r2SCAN ΔSCF on r2SCAN+rVV10 geometries gives a surface Hf atom (bonded to 6 O, and to O of the adsorbate; 1.5 Å below the adsorbate-free surface's top heavy atom) beside the adsorbed product of the step O-MoCl4* + H2O → O-MoCl3(OH)* + HCl (earlier: MoCl5 binds at O-H and loses Cl as HCl) on (-111)-oriented monoclinic HfO2 after surface hydroxylation (2.3 × 10¹⁴ terminal and 2.3 × 10¹⁴ bridging OH groups/cm²) (at a coverage of 0.76/nm²) (remark: its lab check passed, but had no case like this; its calibration, in a metal, may not carry over; the product may have lower forms; less sure for a transition metal in a compound) a Hf 4f7/2 core ionization energy (relative to the vacuum level of the surface with no adsorbate, calibrated using one experimental peak) of 21.63 eV.